CsRb2InBr2Cl2 (P2/m) by DFT-LDA (remark: doubtful: the cell and its end members may not have kept one structure) -> mixing enthalpy with respect to P2/m CsRb2InBr4 and P2/m CsRb2InCl4 18.51 meV/atom